First-principles data

Within HSE06, the H<sub>i</sub>-Al<sub>Hf</sub> associate in m-HfO<sub>2</sub> (charge -1, spin 1/2, about C1 symmetry, nucleus: O with 4 Hf at 2.12 to 2.28 Å, 2.16 Å from the atom with the most spin) (remark: this charge is never the stable one) is found to have a ¹⁷O isotropic hyperfine coupling constant of -3.53 MHz, a ¹⁷O dipolar hyperfine coupling T (A∥ = a<sub>iso</sub> + 2T) of -6.78 MHz, a spin-up minus spin-down electron count in the atom's Voronoi cell of 0.087 electrons and a spin-up minus spin-down p occupation in the atom's PAW sphere of 0.020 electrons.

Within HSE06, interstitial H in monoclinic ZrO2 (space group P21/c) (charge 0, spin 1/2, about C1 symmetry, nucleus: O with 4 Zr at 2.15 to 2.24 Å, 2.2 Å from the atom with the most spin) (remark: this charge is never the stable one) is found to have a ¹⁷O isotropic hyperfine coupling constant of 0.24 MHz, a ¹⁷O dipolar hyperfine coupling T (A∥ = a<sub>iso</sub> + 2T) of -2.70 MHz, a ¹⁷O quadrupolar coupling constant C<sub>Q</sub> of -0.78 MHz, an electric field gradient asymmetry parameter of 0.51, a spin-up minus spin-down electron count in the atom's Voronoi cell of 0.036 electrons and a spin-up minus spin-down p occupation in the atom's PAW sphere of 0.004 electrons.